1. Cu4NiS4 (space group I-42m): r2SCAN electric field gradient (EFG) Vzz at nickel nuclei 0.28 ×10²¹ V/m², quadrupole asymmetry parameter for nickel 0.00, magnitude of the Ni quadrupole coupling constant 1.09 MHz, position of the highest-frequency peak in the nickel NQR spectrum 0.543 MHz, electric field gradient (EFG) Vzz at sulfur nuclei 4.50 ×10²¹ V/m², quadrupole asymmetry parameter for sulfur 0.15
2. HfZrRh2 (space group Amm2, orthorhombic): r2SCAN formation energy -0.88 eV atom⁻¹
3. C6H12N2O8S3Zn (space group P21, monoclinic): r²SCAN+rVV10 modulus of rigidity 11.8 GPa, modulus of elasticity 30.3 GPa, Poisson ratio (ν) 0.28, mass density 2.14 g/cm^3, bulk modulus 22.4 GPa, universal anisotropy index A^U 0.48
4. Tl2UPuBr8 (space group P2/m, monoclinic): r²SCAN+U calculated VBM–CBM gap 0.41 eV